Computed values

With PBE+D3(BJ), we obtain for monoclinic W₃TaS₂Se₆ in Pm a mean distance from the Ta site to its 6 nearest neighbours of 2.530 Å. With GW (G0W0@PBEsol), we obtain for 2H-aluminum nitride (at 12 GPa) a computed smallest direct gap of 6.149 eV. When AlN (2H, P63mc) at ambient pressure is measured, the band gap is 6.2 eV (direct). Calculations on tetragonal ordered W₀.₅Mo₀.₅O₃ in P4/mmm (P4/mmm ordered phase, 67% dissimilar pairs) with r2SCAN+rVV10 (remark: doubtful: it includes the strain energy of another functional's geometry) yield an energy relative to the Fm-3m order of -0.436 meV/atom. Calculations on tetragonal Sr₂MnN₂F₂ in I4/mmm (at 10 GPa) with DFT (PBEsol) yield a lattice constant a of 3.629 Å, a lattice constant c of 13.49 Å, a density of 5.536 g/cm³, a mean distance to the nearest neighbour of 2.158 Å and a mean distance from the Mn site to its 6 nearest neighbours of 2.057 Å. With PET-MAD-S 1.6 (machine-learned potential), we obtain for tetragonal CsAsTe₂ in P4/mbm an elastic constant C44 of 9.16 GPa and a Poisson's ratio (Hill average) of 0.308. With GLLB-SC, we obtain for cristobalite-type BPO4 in I-4 (remark: doubtful) a hole mass (harmonic mean over directions) of 2.831 m_e. With HSE06@PBE, we obtain for monoclinic Y₂HfGeO₇ in Cm (uniaxial [010] strain of +1.6%) a computed smallest direct gap of 6.118 eV. Calculations on monoclinic NaScZn₄P₄ in P2/m with DFT (PBEsol) yield a mean distance from the P site to its 7 nearest neighbours of 2.577 Å.